When Cd2Si2P3Bi [C2] is calculated with DFT-LDA, the hole mass (harmonic mean over directions) is 0.145 m_e.
When CaZnP [C2/m] is calculated with MS-PBEl, the hole mass (harmonic mean over directions) is 0.841 m_e.